Computed values

Formula; Symmetry; Case; Theory; Remark; Result
strontium lanthanum gallium sulfide SrLaGaS4; P21/m, no. 11; (001)-oriented surface, Sr-terminated, with S beneath, from the bulk band edges; r2SCAN+rVV10; -; ionization potential 3.78 eV
CaZr2TeO8; Cmmm, no. 65; self-trapped electron polaron; r²SCAN; -; "trapping energy 0.45 eV; level below conduction band 1.77 eV; distortion energy 1.32 eV; hopping barrier 0.38 eV"
CaAl2Te4; P4/nbm; Al vacancy, site 2d at 0.75 0.25 0.5; r2SCAN+rVV10 with HSE06 band edges; further charges may be stable; "zero phonon line (electron capture at charge -2) 0.65 eV; relaxation energy (electron capture at charge -2) 0.35 eV; mean phonon energy (electron capture at charge -2) 21 meV; lower bound on the Huang Rhys factor (electron capture at charge -2) 17.0; classical barrier to nonradiative capture (electron capture at charge -2) 0.06 eV"
intermetallic MoZn6; Fm-3m, no. 225; neutral vacant Zn site, μ_Zn at the Zn-rich limit; r²SCAN; -; formation energy 1.97 eV
ScSb3Te6; R-3m, no. 166; vacant Te site, multiplicity 6, Wyckoff letter c, fractional position 0, 0, 0.21; r2SCAN+rVV10 with HSE06 band edges; further charges may be stable; "transition level above valence band (+2/0) 0.57 eV; transition level below conduction band (+2/0) 0.41 eV"
HgIn4As4Se; R3m, no. 160; F dopant on a Se site; r2SCAN+rVV10 with HSE06 band edges; -; "transition level above valence band (+1/0) 0.30 eV; transition level below conduction band (+1/0) 0.00 eV"
GaSb; -; Ag migration by the interstitial mechanism, zinc-blende, charge +1; HSE06; -; migration barrier (in all three dimensions) 0.27 eV
Cu2MgSiS4; I-42m, no. 121; Al dopant on a Mg site, in the growth limit that most favours this defect; r2SCAN with HSE06 band edges; further charges may be stable; "formation energy with Fermi level at valence band top (charge +1) -0.17 eV; formation energy with Fermi level at valence band top (charge -1) 5.12 eV"
KNb3O8; Cmcm; Ni on Nb's site; DD-RSH-CAM; further charges may be stable; "transition level above valence band (+3/+1) 1.29 eV; transition level below conduction band (+3/+1) 4.40 eV; transition level above valence band (+1/-2) 2.81 eV; transition level below conduction band (+1/-2) 2.88 eV"
mercury gallium selenide HgGa2Se2; R-3m, no. 166; (0001)-oriented surface, terminated by a half-occupied layer of Hg, with Se beneath, from the bulk band edges; HSE06; -; ionization potential 5.71 eV
barium zirconium vanadium oxide Ba2ZrVO6; I4/mmm, no. 139; (110)-oriented surface, ZrVO4-terminated, with Ba2O2 beneath, from the bulk band edges; r2SCAN+U; -; electron affinity 4.38 eV
BaSbF6; C2/m, no. 12; -; r²SCAN; -; "nearest neighbours (Sb–F) 2.04 Å; nearest neighbours (Ba–F) 2.60 Å"
thallium silver telluride Tl7Ag36Te22; Fm-3m, no. 225; -; r2SCAN+rVV10; -; "nearest neighbours (Ag–Te) 2.84 Å; nearest neighbours (Tl–Ag) 3.49 Å; nearest neighbours (Tl–Te) 3.51 Å"
potassium sodium gallium phosphide K2NaGaP2; Ibam, no. 72; (010)-oriented surface, K-terminated, with P beneath, from the bulk band edges; r2SCAN+rVV10; -; ionization potential 2.25 eV
Ti1.167V3.833Te4; I4/m, no. 87; randomly mixed alloy; r²SCAN; The cell didn't keep the structure that is given, since the atoms of one kind of site moved 0.19 Å together and it was strained by 4%, so its values are those of a distorted form; "mean lengths of the given structures bonds (Ti–Ti) 2.95 Å; mean lengths of the given structures bonds (Ti–V) 2.87 Å; mean lengths of the given structures bonds (Ti–Te) 2.85 Å; mean lengths of the given structures bonds (V–V) 2.79 Å; mean lengths of the given structures bonds (V–Te) 2.84 Å"
h-boron nitride; P63/mmc, no. 194; antisite N on the B sublattice; PBE0; -; transition level above valence band (+1/0) 2.35 eV